DFT results

DFT-r2SCAN gives a (10-10)-oriented surface of ZrPt3Al2 (P6_3/mmc) (terminated by PtAl over ZrPt) a Δz of surface Pt (positive away from the slab center) of -0.18 angstrom and a Δz of surface Al (positive away from the slab center) of -0.09 angstrom.
DFT-r2SCAN gives the (001) surface of CaPdSi (P21/c) (ending in Pd over Ca) a Δz of surface Pd (positive away from the slab center) of -0.17 angstrom.
r²SCAN+rVV10 gives a (20-1)-oriented surface of Sb2Te5 (C2/m) (terminated by Te over Te and Sb) a Δz of surface Te (positive away from the slab center) of -0.03 angstrom.
DFT-r2SCAN predicts that the (010) surface of CoGeS (P21/c) (ending in GeS over Co) has a Δz of surface S (positive away from the slab center) of 0.01 angstrom and a Δz of surface Ge (positive away from the slab center) of -0.05 angstrom.
DFT-r2SCAN gives a (111)-oriented surface of Pd3In (Pm-3m) (terminated by Pd3In over Pd3In) a Δz of surface Pd (positive away from the slab center) of -0.06 angstrom and a Δz of surface In (positive away from the slab center) of 0.01 angstrom.
DFT-r2SCAN gives a (100)-oriented surface of TiRhSi (Pnma) (terminated by Ti over Rh) a Δz of surface Ti (positive away from the slab center) of -0.42 angstrom.
r²SCAN+rVV10 gives a (110)-oriented surface of Cd2ZnSe2S (Cmc2_1) (terminated by ZnS over CdSe) a Δz of surface Zn (positive away from the slab center) of -0.53 angstrom and a Δz of surface S (positive away from the slab center) of 0.07 angstrom.
DFT-r2SCAN predicts that a (001)-oriented surface of HfCoSi (Pnma) (terminated by Hf over Si) has a Δz of surface Hf (positive away from the slab center) of -0.23 angstrom.
DFT-r2SCAN gives a (001)-oriented surface of BeGeAsP (I2_12_12_1) (terminated by half a layer of As over BeGe) a Δz of surface As (positive away from the slab center) of 0.04 angstrom.
r²SCAN+rVV10 gives a (0001)-oriented surface of Zr2Te3 (R-3) (terminated by half a layer of Zr over 3 Te) a Δz of surface Zr (positive away from the slab center) of -0.43 angstrom.
DFT-r2SCAN gives a (100)-oriented surface of YbIrIn5 (P4/mmm) (terminated by half a layer of In over YbIrIn2) a Δz of surface In (positive away from the slab center) of -0.04 angstrom.
r²SCAN+U gives a (100)-oriented surface of BaVAs2O8 (P2_1/c) (terminated by O over O, O and BaAs) a Δz of surface O (positive away from the slab center) of 0.06 angstrom.
DFT-r2SCAN predicts that a (130)-oriented surface of LiWSbO6 (Pbcn) (terminated by half a layer of O over half a layer of O and O) has a Δz of surface O (positive away from the slab center) of 0.11 angstrom.
DFT-r2SCAN gives a (010)-oriented surface of Sc2Ge3 (Immm) (terminated by Ge over Sc2Ge) a Δz of surface Ge (positive away from the slab center) of -0.01 angstrom.
DFT-r2SCAN predicts that a (001)-oriented surface of CaAuGa (Pnma) (terminated by Ca over Au) has a Δz of surface Ca (positive away from the slab center) of -0.15 angstrom.
DFT-r2SCAN gives a (10-1)-oriented surface of Ca4Nb2O9 (P2_1/c) (terminated by O over CaO2) a Δz of surface O (positive away from the slab center) of 0.41 angstrom.